Simulation summary

We ran r2SCAN on SrGe₂Br₅Cl [Cm, #8] and found that its directionally averaged hole effective mass (harmonic mean) is 1.681 mₑ.

When ordered Ga₀.₅Al₀.₅BN₂ [Pm, #6] is calculated with r2SCAN, the directionally averaged hole effective mass (harmonic mean) is 0.745 mₑ, the shear modulus (VRH average) is 181.4 GPa, the modulus of elasticity (Hill average) is 444.8 GPa, the Poisson's ratio from the Hill-averaged bulk and shear moduli is 0.226 and the empirically estimated Vickers hardness is 27.40 GPa.

When RhLiAg₂H₆ [Fm3̄m, #225] is calculated with LDA, the directionally averaged hole effective mass (harmonic mean) is 0.952 mₑ, the shear modulus (VRH average) is 12.27 GPa, the modulus of elasticity (Hill average) is 35.20 GPa, the C11 is 122.0 GPa, the C12 is 73.83 GPa and the C44 is 7.53 GPa.

We ran rMGGAC on Na2H4O2BrI [Pmm2] (remark: doubtful) and found that its directionally averaged hole effective mass (harmonic mean) is 1.146 mₑ.

We ran mBEEF on BaSnTe2 [R-3m] (remark: doubtful) and found that its directionally averaged hole effective mass (harmonic mean) is 0.386 mₑ.

When LiAgS [Cmme] is calculated with r2SCAN, the directionally averaged hole effective mass (harmonic mean) is 0.504 mₑ.

When CaSr₂Te₃ [P3̄m1, #164] is calculated with OFR2, the directionally averaged hole effective mass (harmonic mean) is 0.365 mₑ.

We ran r2SCAN on ZnPbSe₂ [Cm, #8] and found that its directionally averaged hole effective mass (harmonic mean) is 0.446 mₑ.